manganese indium chromium oxide Mn$_{2}$InCrO$_{5}$ in P6$_{3}$/mmc, hexagonal
functional: PBE+U
maximum site-projected spin moment: 4.570 Bohr magnetons

ordered Hf$_{0.125}$Zr$_{0.75}$Ti$_{0.125}$N in P2/m, monoclinic, -3% uniaxial strain along [010]
functional: SevenNet-l3i5 (machine-learned potential)
atomic volume: 11.8 Å³ per atom

Sr2ZrTiO6 in P4/mmm
functional: DFT (r2SCAN)
remark: doubtful
harmonic mean of the directional hole effective masses: 1.317 m_e

Pb$_{7}$S$_{2}$Se$_{5}$ in R$\bar{3}$m, rhombohedral
functional: hybrid DFT (HSE06)
calculated band gap: 0.89 eV